Computed values

Q: What does r²SCAN give for the (110) face of monoclinic VTiNd2O6 (C2/c) (remark: perhaps lowered by a distortion)?
A: The surface energy is 1.4 J/m2.

Task: estimate the r2SCAN+U result for the (221) surface of MnO2 (Pbcn).
Answer: surface energy 1.5 J/m2